{"formula": "β-Si3N4 (0001) facet functionalized with NH2 at 6.0/nm² and NH at 6.0/nm²", "case": "surface N atom (bonded to H and Si, and to Si of the adsorbate; donating an H bond to N; level with the adsorbate-free surface's top heavy atom) beside the adsorbed product of the step N-SiH2Cl* + H → N-SiHCl* + H2 (earlier: SiH2Cl2 binds at N-H and loses Cl as HCl), adsorbed at an areal density of 0.67/nm²", "xc": "PBEsol ΔSCF on r2SCAN+rVV10 geometries", "remark": "its lab check passed, but had no case like this; the product may have lower forms", "core-level N 1s binding energy (from the vacuum level of the adsorbate-free surface, calibrated to one measured line) [eV]": 401.70, "core-level N 1s binding-energy shift (relative to the substrate's own line) [eV]": 1.14}
{"formula": "clean m-HfO2(-111)", "case": "N atom (bonded to 2 C and Hf) of intact adsorbed HfCp(NMe2)3, adsorbed at an areal density of 0.76/nm²", "xc": "HSE06 ΔSCF on r2SCAN+rVV10 geometries", "remark": "its lab check passed, but had no case like this", "core-level N 1s binding energy (from the vacuum level of the adsorbate-free surface, calibrated to one measured line) [eV]": 402.45}
{"formula": "gaseous tetrakis(diethylamido)hafnium (Hf(NEt2)4)", "case": "N atom (bonded to 2 C and Hf; one of 4 alike), molecule in vacuo", "xc": "PBEsol ΔSCF on r2SCAN+rVV10 geometries", "remark": "its lab check passed, but lacked some of these elements", "core-level N 1s binding energy (from the vacuum level, calibrated to one measured line) [eV]": 402.70, "core-level N 1s binding-energy shift (relative to N bonded to 3 H in gaseous NH3) [eV]": -2.82}
{"formula": "bare Ru(0001)", "case": "N atom (in C4H12N2Ti; bonded to 2 C and Ti, and to Ru of the surface) of the adsorbed product of the step Ti(NMe2)3* → Ti(NMe2)2* + NMe2* (earlier: Ti(NMe2)4 dissociates at its bond to NMe2), coverage 0.99 per nm²", "xc": "r2SCAN ΔSCF on r2SCAN+rVV10 geometries", "remark": "its lab check passed, but had no case like this; the product may have lower forms", "core-level N 1s binding energy (from the Fermi level, calibrated to one measured line) [eV]": 398.34}
{"formula": "bare MgO (100) substrate", "case": "N atom (in C2H6N; bonded to 2 C, and to Mg of the surface) of the adsorbed product of the step SiMe3(NMe2) → SiMe3* + NMe2*, adsorbed at an areal density of 0.71/nm²", "xc": "r2SCAN ΔSCF on r2SCAN+rVV10 geometries", "remark": "its lab check passed, but had no case like this; the product may have lower forms", "core-level N 1s binding energy (from the vacuum level of the adsorbate-free surface, calibrated to one measured line) [eV]": 400.45}
{"formula": "amorphous Al2O3 film with TiN(001) top and bottom electrodes", "case": "N atom (bonded to 5 Ti at 2.08 to 2.27 Å and 1 Al at 2.25 Å; in the electrode's outer plane) in a stack", "xc": "r2SCAN ΔSCF", "remark": "atoms' shifts narrowly missed their lab check; one small model of the interface; the stack has a lower, rebuilt form", "core-level N 1s binding energy (from the Fermi level, calibrated to one measured line) [eV]": 397.00, "core-level N 1s binding-energy shift (relative to the mean line inside the electrode) [eV]": -0.13}
{"formula": "AlN(10-10) with 1 ML of NH2 on Al and 1 ML of H on N (1 ML = one per top-layer atom of that element)", "case": "surface N atom (bonded to 2 H and Al, and to Al of the adsorbate; donating an H bond to N; level with the adsorbate-free surface's top heavy atom) beside the adsorbed product of the step N-H* + N-AlEt2* → (N)2AlEt* + C2H6 (earlier: AlEt3 monomer binds at N-H and loses Et as C2H6), adsorbed at an areal density of 1.08/nm²", "xc": "HSE06 ΔSCF on r2SCAN+rVV10 geometries", "remark": "its lab check passed, but had no case like this; the product may have lower forms", "core-level N 1s binding energy (from the vacuum level of the adsorbate-free surface, calibrated to one measured line) [eV]": 402.92, "core-level N 1s binding-energy shift (relative to the substrate's own line) [eV]": 1.98}
{"formula": "clean, dimerized Si0.5Ge0.5(100) with p(2x2) dimer buckling", "case": "N atom (in C2H6N; bonded to 2 C, and to Si of the surface) of reacted SiMe2(NMe2)2 (split into C4H12NSi (on Ge and Si) and C2H6N (on Si)), adsorbed at an areal density of 0.82/nm²", "xc": "PBEsol ΔSCF on r2SCAN+rVV10 geometries", "remark": "its lab check passed, but had no case like this; one random arrangement of the alloy; other products may be lower", "core-level N 1s binding energy (from the vacuum level of the adsorbate-free surface, calibrated to one measured line) [eV]": 403.28}
{"formula": "bare NiAl (110) substrate", "case": "N atom (bonded to 2 C and Ti; one of 2 alike) of intact adsorbed Ti(NMe2)4, adsorbed at an areal density of 1.08/nm²", "xc": "RPBE ΔSCF on r2SCAN+rVV10 geometries", "remark": "its lab check passed, but had no case like this; the hole is probably overscreened in this small cell", "core-level N 1s binding energy (from the Fermi level, calibrated to one measured line) [eV]": 398.22}
{"formula": "α-cristobalite SiO2(101) surface with 4.9 single silanol groups per nm²", "case": "N atom (in C2H8NOSi; bonded to 2 C and Si) of the adsorbed product of the step O-SiH(NMe2)2* + H2O → O-SiH(NMe2)(OH)* + HNMe2 (earlier: SiH(NMe2)3 binds at O-H and loses NMe2 as HNMe2), adsorbed at an areal density of 0.61/nm²", "xc": "r2SCAN ΔSCF on r2SCAN+rVV10 geometries", "remark": "its lab check passed, but had no case like this; the product may have lower forms", "core-level N 1s binding energy (from the vacuum level of the adsorbate-free surface, calibrated to one measured line) [eV]": 404.22}
{"formula": "gaseous tris(dimethylamido)indium (In(NMe2)3)", "case": "N atom (bonded to 2 C and In; one of 3 alike), isolated molecule", "xc": "RPBE ΔSCF on r2SCAN+rVV10 geometries", "remark": "its lab check passed, but lacked some of these elements", "core-level N 1s binding energy (from the vacuum level, calibrated to one measured line) [eV]": 403.16, "core-level N 1s binding-energy shift (relative to N bonded to 3 H in gaseous NH3) [eV]": -2.36}
{"formula": "Si(100)-(2×1):H,NH2 with one of each on every dimer and all NH2 along the same edge of the row", "case": "surface N atom (bonded to 2 H and Si, and to Al of the adsorbate; donating an H bond to N; 0.1 Å below the adsorbate-free surface's top heavy atom) beside intact adsorbed AlMe2Cl, adsorbed at an areal density of 0.85/nm²", "xc": "r2SCAN ΔSCF on r2SCAN+rVV10 geometries", "remark": "its lab check passed, but had no case like this", "core-level N 1s binding energy (from the vacuum level of the adsorbate-free surface, calibrated to one measured line) [eV]": 403.46}
{"formula": "(111)-oriented CoSi2 with a bare surface ending in the atomic planes Si, Co, Si", "case": "N atom (in C8H21N2Si; bonded to H, C and Si, and to Si of the surface) of reacted SiH2(NHtBu)2 (split into C8H21N2Si (on Co and Si) and H (on Co and Si)), adsorbed at an areal density of 0.91/nm²", "xc": "PBEsol ΔSCF on r2SCAN+rVV10 geometries", "remark": "its lab check passed, but had no case like this; other products may be lower", "core-level N 1s binding energy (from the Fermi level, calibrated to one measured line) [eV]": 398.95}
{"formula": "polar-oriented GaN with SiO2 overlayers", "case": "mean line of the regular N atoms inside the GaN in a stack", "xc": "PBEsol ΔSCF on HSE06 geometries", "remark": "one small model of the interface", "core-level N 1s binding energy (from the valence band maximum of GaN, calibrated to one measured line) [eV]": 396.26}
{"formula": "gaseous nitrosyl fluoride (FNO)", "case": "N atom (bonded to O and F), molecule in vacuo", "xc": "RPBE ΔSCF on r2SCAN+rVV10 geometries", "core-level N 1s binding energy (from the vacuum level, calibrated to one measured line) [eV]": 412.65, "core-level N 1s binding-energy shift (relative to N bonded to 3 H in gaseous NH3) [eV]": 7.13}
{"formula": "clean m-ZrO2(-111)", "case": "N atom (bonded to 2 C and Hf, and to Zr of the surface; one of 2 alike) of intact adsorbed HfCp(NMe2)3, adsorbed at an areal density of 0.75/nm²", "xc": "HSE06 ΔSCF on r2SCAN+rVV10 geometries", "remark": "its lab check passed, but had no case like this", "core-level N 1s binding energy (from the vacuum level of the adsorbate-free surface, calibrated to one measured line) [eV]": 402.87}